Relaxed structures from a DFT study of interstitial H near the interface of SiO2 on Si(001)

They can include metastable forms and reference structures, such as a clean host or a free molecule. Learned potentials proposed many of the starting structures, and made any amorphous part.

A periodic cell (H13O172Si332, charge +1), relaxed in HSE06:
517
Lattice="12.1738 12.1738 0 -12.1738 12.1738 0 -0.3008 0.1299 29.8115" pbc="T T T"
O 0.972 8.33 0.033
O 0.972 20.504 0.035
O 5.986 6.083 0.131
Si -2.802 11.262 0.135
Si 9.373 11.262 0.133
O 5.983 18.256 0.134
O -8.35 13.551 0.251
O 3.823 13.55 0.253
Si 2.466 8.954 0.421
Si 2.465 21.129 0.425
O -1.739 10.114 0.515
O -1.739 22.289 0.515
Si 4.496 5.56 0.648
Si -9.902 13.099 0.568
Si 2.271 13.097 0.57
Si 4.493 17.734 0.65
Si -4.704 6.625 0.698
Si -0.443 7.685 0.655
Si -5.043 10.571 0.657
Si 7.132 10.572 0.656
Si -6.871 14.09 0.72
Si 5.302 14.09 0.721
Si -4.703 18.802 0.695
Si -0.444 19.859 0.657
Si -0.261 3.913 0.767
Si -0.261 16.086 0.768
Si -2.606 3.297 0.927
Si -2.607 15.47 0.927
O -2.303 12.503 1.024
O 9.872 12.504 1.02
Si -9.844 10.984 1.706
Si 2.33 10.981 1.705
Si 3.526 7.343 1.837
Si 3.525 19.518 1.839
Si -1.257 9.438 1.948
Si -1.257 21.613 1.948
Si 1.124 2.437 1.974
Si -0.067 5.877 2.007
Si -4.961 8.595 1.957
Si 7.213 8.596 1.956
Si -6.051 12.253 1.95
Si 6.123 12.252 1.95
Si 1.123 14.609 1.975
Si -0.067 18.051 2.008
Si -3.753 4.977 2.063
Si -7.345 15.914 2.078
Si 4.828 15.914 2.079
Si -3.752 17.152 2.062
Si -2.51 13.577 2.241
Si 9.665 13.576 2.239
Si 0.526 10.416 3.187
Si -7.992 11.561 3.164
Si 4.181 11.559 3.165
Si 0.526 22.592 3.187
Si 2.929 3.146 3.329
Si 1.774 6.645 3.275
Si -6.843 8.012 3.255
Si 5.331 8.012 3.255
Si 2.929 15.318 3.33
Si 1.774 18.818 3.276
Si -1.918 5.561 3.409
Si -3.126 9.095 3.352
Si 9.048 9.096 3.352
Si -5.527 16.462 3.424
Si 6.647 16.461 3.425
Si -1.918 17.735 3.408
Si -0.584 1.781 3.465
Si -4.363 12.864 3.456
Si 7.812 12.863 3.455
Si -0.586 13.955 3.466
Si 1.134 8.549 4.56
Si -7.416 9.805 4.643
Si 4.757 9.804 4.644
Si -8.622 13.398 4.572
Si 3.552 13.397 4.572
Si 1.134 20.724 4.559
Si -1.291 3.68 4.704
Si 2.371 4.92 4.734
Si -6.176 6.181 4.653
Si 5.996 6.182 4.652
Si -3.726 10.962 4.686
Si 8.447 10.963 4.687
Si -0.044 12.109 4.739
Si -1.292 15.854 4.704
Si 2.372 17.093 4.735
Si -0.044 24.284 4.74
Si -2.515 7.347 4.779
Si -4.965 14.66 4.801
Si 7.21 14.659 4.801
Si -2.516 19.521 4.778
Si 4.206 5.532 6.049
Si -0.643 7.973 6.033
Si 2.936 9.157 5.987
Si -5.575 10.368 6.022
Si 6.598 10.369 6.023
Si -10.388 12.787 6.027
Si 1.786 12.785 6.026
Si -6.839 14.011 6.029
Si 5.337 14.01 6.028
Si 4.208 17.705 6.049
Si -0.644 20.148 6.031
Si 2.937 21.332 5.985
Si -3.103 3.075 6.086
Si 0.526 4.308 6.055
Si -4.369 6.737 6.07
Si -1.908 11.556 6.059
Si 10.265 11.559 6.06
Si -3.104 15.249 6.087
Si 0.526 16.48 6.055
Si -4.371 18.912 6.068
Si 1.147 2.458 7.373
Si -3.739 4.904 7.418
Si -0.069 6.136 7.399
Si 3.57 7.353 7.387
Si -4.966 8.56 7.416
Si 7.206 8.56 7.416
Si -1.29 9.757 7.428
Si -9.811 10.969 7.386
Si 2.361 10.968 7.388
Si -6.186 12.197 7.382
Si 5.988 12.197 7.384
Si -2.503 13.404 7.402
Si 9.672 13.406 7.405
Si 1.147 14.629 7.372
Si -7.396 15.852 7.387
Si 4.782 15.851 7.385
Si -3.743 17.078 7.417
Si -0.069 18.31 7.395
Si 3.573 19.529 7.385
Si -1.291 21.932 7.425
Si -0.677 1.863 8.746
Si -4.35 12.81 8.734
Si 7.824 12.816 8.737
Si -0.677 14.03 8.742
Si -9.216 15.255 8.744
Si 2.962 15.25 8.739
Si -1.901 17.696 8.748
Si 1.757 18.9 8.747
Si -1.9 5.522 8.753
Si 1.755 6.725 8.754
Si -6.781 7.939 8.772
Si 5.39 7.938 8.772
Si -3.128 9.143 8.776
Si 0.534 10.396 8.763
Si -7.999 11.577 8.751
Si 4.175 11.576 8.751
Si -5.573 16.446 8.758
Si 6.606 16.445 8.758
Si -3.129 21.32 8.773
Si 0.534 22.573 8.759
Si -1.274 3.694 10.11
Si 2.371 4.897 10.117
Si -2.535 7.304 10.136
Si 1.124 8.549 10.093
Si -7.385 9.77 10.115
Si 4.785 9.767 10.114
Si -3.737 10.997 10.099
Si 8.436 10.999 10.096
Si -12.246 12.232 10.114
Si -0.074 12.23 10.117
Si -8.61 13.423 10.093
Si 3.565 13.42 10.093
Si -4.945 14.63 10.107
Si 7.234 14.635 10.116
Si -1.277 15.865 10.099
Si 2.378 17.072 10.104
Si -6.19 18.265 10.131
Si 5.994 18.266 10.128
Si -2.539 19.478 10.13
Si 1.126 20.724 10.085
Si 2.949 9.137 11.439
Si 10.258 11.634 11.447
Si -6.782 14.022 11.446
Si 5.394 14.022 11.448
Si -0.695 20.101 11.443
Si 2.949 21.313 11.434
Si -3.111 3.104 11.466
Si 0.567 4.275 11.478
Si 4.168 5.495 11.52
Si -4.357 6.676 11.507
Si -0.695 7.925 11.454
Si -5.562 10.399 11.46
Si 6.61 10.401 11.454
Si -1.914 11.625 11.452
Si -10.429 12.841 11.479
Si 1.747 12.836 11.478
Si -3.114 15.269 11.451
Si 0.572 16.442 11.456
Si 4.177 17.664 11.508
Si -4.361 18.85 11.501
Si -1.341 21.943 12.746
Si -0.034 6.105 12.808
Si -4.984 8.549 12.78
Si 7.176 8.547 12.773
Si -1.341 9.765 12.76
Si -9.834 10.966 12.755
Si 2.331 10.961 12.759
Si -6.175 12.227 12.825
Si 6.002 12.225 12.824
Si -2.499 13.47 12.812
Si 9.68 13.472 12.82
Si -7.372 15.812 12.848
Si 4.805 15.815 12.848
Si -0.032 18.27 12.78
Si 3.546 19.52 12.831
Si 1.183 2.48 12.897
Si -3.728 4.863 12.918
Si 3.529 7.348 12.85
Si 1.187 14.658 12.885
Si -3.74 17.024 12.898
Si -3.184 9.199 14.109
Si 8.982 9.215 14.087
Si 0.502 10.317 14.079
Si -8.032 11.557 14.123
Si 4.141 11.559 14.112
Si -1.814 17.651 14.14
Si 0.497 22.512 14.065
Si -0.685 1.899 14.216
Si -1.819 5.512 14.182
Si 1.736 6.701 14.248
Si -6.797 7.977 14.155
Si 5.368 7.986 14.161
Si -4.345 12.926 14.159
Si 7.832 12.923 14.163
Si -0.678 14.065 14.195
Si 1.75 18.847 14.206
Si -9.127 15.187 14.289
Si 3.046 15.19 14.285
Si -5.6 16.398 14.277
Si 6.577 16.395 14.276
Si -2.494 19.54 15.35
Si -2.454 7.405 15.425
Si -3.799 11.068 15.426
Si 8.367 11.062 15.438
Si -0.102 12.143 15.4
Si -0.099 24.319 15.424
Si -6.194 6.164 15.48
Si -7.389 9.788 15.531
Si 4.765 9.798 15.533
Si -6.206 18.34 15.485
Si 1.12 20.717 15.492
Si -1.252 3.715 15.635
Si 2.497 4.895 15.597
Si 1.058 8.55 15.561
Si -8.582 13.272 15.623
Si 3.593 13.274 15.61
Si -1.257 15.873 15.617
Si 2.509 17.078 15.602
Si -5.033 14.568 15.747
Si 7.146 14.566 15.749
Si -4.23 6.597 16.643
Si -4.24 18.77 16.639
Si -1.889 11.432 16.712
Si 10.288 11.396 16.719
Si -0.906 20.621 16.664
Si -9.316 9.358 16.814
Si 2.832 9.379 16.82
Si -5.726 10.932 16.763
Si 6.428 10.934 16.764
Si -10.392 12.271 16.806
Si 1.772 12.291 16.78
Si -3.289 3.561 16.883
Si 0.682 4.318 16.929
Si -0.922 8.459 16.877
Si -3.29 15.736 16.874
Si 0.667 16.513 16.902
Si 4.297 5.576 17.009
Si -6.641 13.215 17
Si 5.527 13.222 16.995
Si 4.315 17.751 17.013
O -3.886 5.069 17.115
O -3.853 17.259 17.126
O -1.435 9.954 17.244
O -1.429 22.053 17.235
O -9.862 10.807 17.315
O 2.315 10.845 17.325
O 0.403 5.764 17.616
O 0.302 17.99 17.566
H -7.385 16.529 17.713
H 4.787 16.519 17.708
O -4.335 7.63 17.899
H 10.064 12.214 17.937
H -2.129 12.32 17.881
O -4.278 19.833 17.882
O 1.241 13.011 18.141
O 3.069 20.583 18.143
O 1.054 3.328 18.171
O 3.11 8.452 18.156
O -5.291 10.161 18.156
O 6.867 10.16 18.16
O -10.904 12.924 18.205
O 1.036 15.604 18.212
O -2.955 3.111 18.421
O -0.83 7.836 18.381
O -2.944 15.292 18.415
O -0.868 20.003 18.369
Si 4.157 7.305 18.644
Si 4.154 19.475 18.653
Si -0.472 6.342 18.842
Si -5.143 8.685 18.805
Si 7.042 8.683 18.795
Si -0.473 18.426 18.884
Si 1.586 2.084 19.045
O -1.812 5.468 18.981
O 5.576 8.037 18.951
O -6.636 8.085 18.956
Si 1.575 14.306 19.024
H -1.322 20.628 18.952
O -1.848 17.665 19.071
Si -7.571 13.501 19.213
Si 4.585 13.515 19.203
O -8.977 14.351 19.24
O 3.186 14.383 19.214
Si -2.51 4.151 19.591
Si -2.545 16.296 19.621
O -7.862 12.011 19.82
O 4.275 12.03 19.813
O 3.721 6.725 20.118
O 3.722 18.902 20.135
O 0.395 6.332 20.181
O -4.339 8.832 20.192
O 7.889 8.839 20.164
O -6.543 14.279 20.193
O 5.612 14.286 20.188
O 0.427 18.557 20.171
O 0.778 1.975 20.443
O -3.771 4.638 20.444
O 0.774 14.164 20.423
O -1.415 3.411 20.478
O -1.422 15.581 20.487
O -3.812 16.781 20.452
H -10.046 11.001 20.618
H 2.1 11.011 20.629
O -6.111 17.905 20.817
O 6.079 17.906 20.799
H 2.389 7.963 21.059
O 8.732 11.145 21.139
O -3.467 11.153 21.129
Si -8.715 11.389 21.078
Si 3.434 11.401 21.076
O -1.59 13.045 21.138
O 10.582 13.052 21.138
O 7.984 13.627 21.09
O -4.173 13.651 21.111
H 2.459 20.118 21.134
Si -0.642 2.202 21.18
Si -0.64 14.363 21.178
Si 4.685 6.359 21.389
Si 4.713 18.533 21.39
Si -4.906 4.919 21.53
Si -4.055 9.701 21.526
Si 8.115 9.703 21.521
Si -5.634 14.189 21.527
Si 6.536 14.193 21.512
Si -4.935 17.085 21.551
Si 0.529 6.956 21.66
O 1.704 8.057 21.726
O -7.968 10.102 21.708
O 4.193 10.115 21.698
Si -3.065 12.612 21.666
Si 9.108 12.62 21.665
Si 0.548 19.165 21.677
O 1.714 20.267 21.723
O -0.852 19.886 22.009
O -0.857 7.662 22.063
O -5.484 15.681 22.13
O 6.712 15.686 22.102
O -7.128 7.701 22.208
O 5.026 7.703 22.201
O -8.833 12.528 22.222
O 3.333 12.536 22.226
O 3.982 5.235 22.303
O -5.454 9.81 22.31
O 6.703 9.801 22.269
O 4.002 17.412 22.303
O -2.979 9.037 22.504
O -2.995 21.193 22.503
O 0.788 5.699 22.64
Si -6.936 9.257 22.604
Si 5.217 9.258 22.59
O -6.324 13.24 22.649
O 5.846 13.25 22.642
O 0.774 17.9 22.639
O -0.408 2.66 22.71
O -0.393 14.828 22.704
O -4.411 5.817 22.78
O -4.405 17.987 22.783
O -2.212 4.576 23.209
Si -1.794 8.241 23.226
Si -7.847 13.312 23.227
Si 4.326 13.317 23.225
O -8.277 14.86 23.177
O 3.896 14.865 23.177
O -2.213 16.726 23.193
Si -1.791 20.416 23.213
O -3.129 12.693 23.28
O 9.037 12.709 23.277
Si 3.867 4.236 23.573
Si 3.876 16.414 23.572
Si -1.175 3.518 23.849
Si -1.171 15.676 23.843
Si -3.228 5.647 23.871
Si -3.215 17.804 23.864
O -2.457 7.042 24.094
O -2.415 19.189 24.061
Si 1.077 5.317 24.172
O -0.908 9.149 24.234
O -7.175 9.421 24.202
O 5.004 9.427 24.19
Si 1.075 17.496 24.172
O -0.901 21.318 24.219
O 2.451 4.504 24.28
O 2.449 16.689 24.259
O -0.864 12.415 24.483
O 11.303 12.424 24.479
Si -2.316 13.101 24.606
Si 9.852 13.115 24.604
O -2.073 2.528 24.749
O -0.09 4.332 24.722
O -7.937 12.634 24.698
O 4.239 12.639 24.698
O -2.065 14.689 24.746
O -0.093 16.508 24.709
O -7.135 16.708 24.653
O 5.036 16.705 24.663
O 1.151 6.669 25.031
O -10.478 11.999 24.98
O 1.7 11.997 24.984
O 1.147 18.846 25.03
O 4.803 7.062 25.152
O 4.803 19.233 25.162
O -3.78 5.114 25.282
O -3.754 17.287 25.283
Si -6.738 8.511 25.474
Si 5.435 8.514 25.464
O -5.116 8.504 25.637
O 7.058 8.505 25.625
Si -11.952 12.16 25.625
Si 0.227 12.152 25.631
Si -0.997 9.37 25.845
Si -9.091 12.281 25.779
Si 3.087 12.283 25.78
Si -0.998 21.546 25.834
Si 4.947 5.618 25.852
O -3.1 12.622 25.908
O 9.07 12.627 25.905
Si 4.942 17.789 25.863
O -2.584 9.414 26.123
O -2.588 21.583 26.096
O -0.245 10.742 26.306
O -0.251 22.918 26.293
Si 1.129 7.374 26.48
O 2.263 8.526 26.514
Si 1.125 19.549 26.484
O 2.26 20.697 26.519
O 0.319 1.306 26.597
O -0.301 8.128 26.634
Si -4.098 9.27 26.647
Si 8.075 9.27 26.636
O 0.321 13.478 26.598
O -0.306 20.304 26.625
O -8.873 11.008 26.742
O 3.308 11.012 26.744
O -5.885 17.907 26.727
O 6.276 17.9 26.749
Si -4.423 5.075 26.757
O 3.688 5.225 26.764
O -4.704 10.76 26.835
O 7.473 10.761 26.828
O -9.264 13.569 26.75
O 2.912 13.572 26.752
Si -4.414 17.25 26.753
O 3.673 17.399 26.761
O -7.364 8.988 26.891
O 4.813 8.991 26.882
Si -3.881 12.102 27.202
Si 8.293 12.103 27.2
O -4.706 15.734 27.207
O 7.467 15.731 27.209
Si -8.858 9.485 27.272
Si 3.319 9.486 27.268
Si -10.612 14.101 27.481
Si 1.562 14.099 27.483
O 1.757 3.547 27.634
O 1.404 6.203 27.583
O 1.75 15.72 27.637
O 1.391 18.374 27.583
Si 2.492 5.002 27.815
O -3.453 5.888 27.771
O -4.88 13.222 27.772
O 7.294 13.219 27.776
Si 2.483 17.175 27.818
O -3.448 18.063 27.77
O -4.006 8.478 28.049
O -3.997 20.653 28.037
O -2.843 11.731 28.381
O 9.333 11.727 28.377
Si -4.877 14.697 28.426
Si 7.295 14.695 28.428
Si -3.435 7.157 28.81
Si -3.433 19.334 28.807
O -9.164 9.391 28.859
O 3.014 9.388 28.856
O -10.89 13.392 28.911
O 1.284 13.389 28.912
H -0.165 4.276 29.169
H -6.132 10.485 29.228
H 6.042 10.485 29.227
H -0.166 16.451 29.17
O 3.179 5.17 29.273
O -1.909 7.426 29.348
O -6.271 14.77 29.263
O 5.902 14.769 29.264
O 3.174 17.347 29.274
O -1.908 19.602 29.348
O -3.612 14.997 29.375
O 8.56 14.996 29.378
